Simulation summary

compound  symmetry  functional  calculated band gap [eV]
triclinic AsTeSe<sub>2</sub>  P1, triclinic  HSE06  0.93
TlTiSbO6  P312  DD-r2SCANH with spin-orbit coupling  3.47